First-principles data

Crystal	Case	Functional	Remark	Result
elementary step cyclo[C(CH2CH3)CH2CH2CH2CH]* → cyclo[C(CH2CH3)CH2CH2CHCH]* + H* on the Ru(10-15) surface	-	r2SCAN+rVV10//rev-vdW-DF2	the same calculation in rev-vdW-DF2 missed its lab check	activation barrier from the adsorbed reactant 0.24 eV; energy of the transition state relative to the gas-phase reactant -2.34 eV
reaction Mo((CH3)3CN)2(N(CH3)2)2* → Mo((CH3)3CN)2(N(CH3)2)* + N(CH3)2* on Mo(110) precovered with 1.7 N(CH3)2 per nm²	periodic surface cell of 1.75 square nanometres	r2SCAN+rVV10//rev-vdW-DF2	the same calculation in rev-vdW-DF2 missed its lab check on clean surfaces' barriers	activation barrier from the adsorbed reactant 0.23 eV; energy of the transition state relative to the gas-phase reactant -4.41 eV; energy of the transition state less that on the clean surface, both relative to the gas 0.13 eV